formula	space group	theory	result
Nd₆N₃S₄Br	Pnma	DFT (r2SCAN)	me* 2.00 m_0
Zr₂As	Pnma	DFT (r2SCAN)	electron occupation of the 4d subshell per zirconium atom 3.2; barycentre of the filled part of the Zr 4d band referenced to the Fermi energy -1.69 eV; electron occupation of the 4s subshell per arsenic atom 1.5; barycentre of the filled part of the As 4s band referenced to the Fermi energy -11.63 eV; electron occupation of the 4p subshell per arsenic atom 3.7; barycentre of the filled part of the As 4p band referenced to the Fermi energy -3.83 eV